orthorhombic tin(II) sulfide (Pnma, no. 62), Ga replacing Sn (Ga_Sn), 6.25% Ga | rev-vdW-DF2 | lattice constant a 11.28 Å | lattice constant b 3.980 Å | lattice constant c 4.328 Å | mean distance from the doped site to its 3 nearest neighbours 2.465 Å | change in volume per atom -1.099 %
delafossite PdCoO₂ (112̄0) surface, 8.4 Å film | DFT-PBE | density of states within about 0.2 eV of the Fermi level 0.588 states/eV per atom
In2Al2AsSb3 (Amm2) | PBE+D3(BJ) | formation energy -0.1 eV/atom
HfNbCN (112̄0) surface (R3m, no. 160), 9.4 Å film | MACE-MPA-0 (machine-learned potential) | surface energy 2.5 J/m2
VGe₂As (R3m, no. 160), two-dimensional (2D) nanosheet, 2 layers | rev-vdW-DF2 | density of states within about 0.2 eV of the Fermi level 0.546 states/eV per atom
gallium(III) phosphide, (112̄0)-oriented film, about 8 Å thick, with As for the outermost P | PBE+D3 | ionization energy 5.2 eV
Ru2HgSi (P4/mmm), (110) surface, 6.2 Å film | DFT-PBEsol | surface energy 1.7 J/m2
Si2N2O, (110) film, about 9 Å thick, with P for the outermost N | DFT-PBE | calculated smallest direct gap 1.986 eV
TiTaCo6 (P4/mmm), Zr substituting for Ta, 1 in 4 | DFT-PBEsol | density of states within about 0.4 eV of the Fermi level 1.185 states/eV per atom
fluorite-type cobalt disilicide, neutral antisite Si on the Co sublattice (Si_Co), 24-atom cell, Si-rich | AM05 (remark: doubtful: it includes the strain energy of another functional's geometry) | formation energy 0.5 eV
Ga4AlP5 (R3m) | DFT (LDA) | formation energy -0.5 eV/atom
MgPd6Au (P4/mmm), Ag substituting for Pd (next to 4 Au and 8 Pd), 1 in 24 | DFT-PBEsol | substitution energy 0.0 eV
MgZnSn₂O₆ (R3, no. 146), neutral O-site vacancy (V_O) (site 1 of 2), 40-atom cell, from the pure elements | MACE-MPA-0 (machine-learned potential) | formation energy 4.3 eV
Si3Ge (P-4m2) | DFT-PBEsol | volume 21 Å³/atom
WMo₂ReSe₈ (Pmm2, no. 25) | r2SCAN+rVV10 (remark: doubtful: it includes the strain energy of another functional's geometry) | formation energy -0.6 eV/atom
lithium aluminum disulfide (R3m, no. 160), Mg replacing Al (Mg_Al), 1 in 7 | DFT-PBEsol | substitution energy 0.2 eV
NiPtCo₂O₄ (P2/m, no. 10) | DFT-PBE (remark: doubtful) | net magnetic moment 0.1 μB/atom
lithium cuprate (0 1 0) surface (Immm, no. 71), 5.6 Å film | DFT-PBE | electron affinity 3.5 eV
B1 scandium monosulfide (1 1 0) surface, 3.6 Å film | DFT-r2SCAN | mean distance to the nearest neighbour 2.452 Å | distance between the film's outermost nuclei 2.218 Å | shortest distance between two atoms 2.452 Å
NaAgH₂O₂ (C2, no. 5) | DFT (LDA) (remark: doubtful: it relaxed to a cell whose proportions differ from the given one's by over 8%) | volume 10 Å³/atom
Li₃LaBi₂ (101̄0) surface (P3̄m1, no. 164), 16.2 Å film | PET-OMat-S (machine-learned potential) | surface energy 0.7 J/m2
NbMoN2 (P-6m2) | DFT-PBE (remark: doubtful) | density of states within about 0.4 eV of the Fermi level 0.477 states/eV per atom
CdZnSiO4 (I212121) | DFT-PBEsol | lattice constant a 6.713 Å | lattice constant b 7.040 Å | lattice constant c 7.425 Å
ordered W₀.₅Mo₀.₅ (Pmm2, no. 25) | DFT-r2SCAN | density of states within about 0.2 eV of the Fermi level 0.488 states/eV per atom
vacancy-ordered double perovskite cesium hexabromoplatinate (1 1 0) surface, 7.5 Å film | BLYP (remark: doubtful: it includes the strain energy of another functional's geometry) | surface energy 0.0 J/m2
Hg₂Al₃InSe₈ (C2, no. 5) | PW91 | hole mass (harmonic mean over directions) 0.378 m_e | energy of mixing from HgIn2Se4 and HgAl2Se4 in the I-4 structure 2.952 meV/atom
Mn₂PtNi₅ (P4/mmm, no. 123), neutral Pt-site vacancy (V_Pt), 32-atom cell | DFT-PBEsol | net spin moment of the cell 36.57 μB | largest spin moment on one atom 3.190 μB
ordered Cd₀.₇₅Zn₀.₂₅Se (Cm, no. 8) | DFT-PBEsol | shortest distance between two atoms 2.463 Å
B20 RuGe (0 0 1) surface, 9.6 Å film | DFT (LDA) | surface energy 2.0 J/m2
CSi₂ (P3̄m1, no. 164) | GFN1-xTB (tight binding) (remark: doubtful: it relaxed to a cell whose proportions differ from the given one's by over 8%) | density of states within about 0.4 eV of the Fermi level 0.163 states/eV per atom
Al₂GaP₂As (0 1 0) surface (Imm2, no. 44), 7.9 Å film | DFT-PBE | surface energy 0.8 J/m2
VMoCo₂Si₂ (P4̄m2, no. 115) | DFT-PBE (remark: doubtful) | density of states within about 0.4 eV of the Fermi level 0.737 states/eV per atom